compound, space group, theory, interband ε2 (0.5 eV), interband ε2 (0.75 eV), interband ε2 (1 eV), interband ε2 (1.25 eV), interband ε2 (1.5 eV), interband ε2 (2 eV)
ScRhPtCu, Pmmm, r2SCAN meta-GGA, 46, 22, 23, 20, 19, 29